Formula; Space group; Case; Functional; Remark; Log10 of the solubility in Cl atoms per host atom (100 °C); Log10 of the solubility in Cl atoms per host atom (400 °C); Log10 of the solubility in Cl atoms per host atom (800 °C)
TiSi2; Fddd; chlorine at an interstitial site, host Si forced off its site and replaced there by Cl, exposed to 1 bar Cl2 gas, compound formation suppressed; RPBE on rescaled r2SCAN geometries; not checked against measurements; -56.9; -33.6; -22.7
W; Im-3m; chlorine at an interstitial site, in 1 bar HCl + 1 bar H2, provided no compound precipitates; DFT-r2SCAN; not checked against measurements; -131.7; -75.2; -48.9